First-principles data

formula & space group & system & theory & remark & result \\
\hline
CSi & Imm2 & - & PBEsol & - & mean density of states in a window of roughly ±0.2 eV centred on E_F 0.210 states/eV per atom \\
LaFeO2S & P4/mmm & - & RPBE & - & mean density of states in a window of roughly ±0.2 eV centred on E_F 0.542 states/eV per atom; spin polarization P close to the Fermi level -57.05 %; maximum local spin moment 2.733 Bohr magnetons \\
D023 Pd3Tl & - & +1.5% (110) biaxial strain & LDA & doubtful & mean density of states in a window of roughly ±0.2 eV centred on E_F 0.341 states/eV per atom \\
PdPt3Te4 & Cm & +2% biaxial strain in the (010) plane, other dimensions held & LDA & - & mean density of states in a window of roughly ±0.2 eV centred on E_F 0.517 states/eV per atom; total energy per atom referenced to zero strain 8.446 meV per atom; avg. in-plane stress (+ = tension) 2.850 GPa \\
AgClNP & R3m & - & rev-vdW-DF2 & - & mean density of states in a window of roughly ±0.2 eV centred on E_F 0.346 states/eV per atom; average Fermi velocity 3.820 10⁵ m/s \\
BiCl6Cs2In & P4/mmm & - & r2SCAN & doubtful & mean density of states in a window of roughly ±0.2 eV centred on E_F 0.165 states/eV per atom \\
O4TiW & Cmmm & - & r2SCAN & - & mean density of states in a window of roughly ±0.2 eV centred on E_F 0.612 states/eV per atom \\
SiTi & Cmmm & - & r2SCAN & - & mean density of states in a window of roughly ±0.2 eV centred on E_F 0.538 states/eV per atom; average Fermi velocity 4.816 10⁵ m/s \\
Co2Pd & P-3m1 & -1.5% (0001) biaxial strain & LDA & - & mean density of states in a window of roughly ±0.2 eV centred on E_F 0.864 states/eV per atom; average Fermi velocity 3.789 10⁵ m/s; spin polarization P close to the Fermi level -51.25 %; maximum local spin moment 1.662 Bohr magnetons; total energy per atom referenced to zero strain 8.732 meV per atom; avg. in-plane stress (+ = tension) -8.227 GPa \\
MoS3SeV & P3m1 & lattice parameters set to TaMoS3Se values & r2SCAN+rVV10 & - & mean density of states in a window of roughly ±0.2 eV centred on E_F 0.096 states/eV per atom; spin polarization P close to the Fermi level -40.30 %; maximum local spin moment 0.921 Bohr magnetons \\
NiAs-type MoN & P6_3/mmc & +0.5% [0001] uniaxial strain & LDA & - & mean density of states in a window of roughly ±0.2 eV centred on E_F 0.796 states/eV per atom; average Fermi velocity 3.648 10⁵ m/s \\
AuBSe2 & P3m1 & -4.5% (0001) biaxial strain, out-of-plane dimension fixed & WC & - & mean density of states in a window of roughly ±0.2 eV centred on E_F 0.211 states/eV per atom \\